compound & system & theory & length of the newly formed Br-In bond in the product [Å] & length of the newly formed S-O bond in the product [Å] \\
\hline
(111)-oriented bixbyite In2O3 with a clean surface & ligand transfer O* + SOBr2 → O-SOBr* + Br*, which hands Br to a top In atom (originally bonded to 5 O), surface area of 1.78 nm² per cell & r2SCAN+rVV10 & 2.61 & 1.56 \\